Computed values

With r²SCAN, we obtain for HfV2TiSi4 in R3m a mass density of 6.093 g/cc, a nearest-neighbor distance averaged over all atoms of 2.499 Å, a unit cell dimension a of 4.027 Å, a unit-cell edge length c of 25.65 Å and a V-site bond length averaged over the 6 nearest neighbours of 2.469 Å.
Calculations on rhombohedral NaLaO<sub>2</sub> in #166 with PBE+D3 yield an average volume per atom of 16 Å³/atom.